orthorhombic ScC (scandium monocarbide) [Pnma, No. 62] was studied in r2SCAN, where its shear modulus equals 103 GPa and its Young's modulus equals 254 GPa.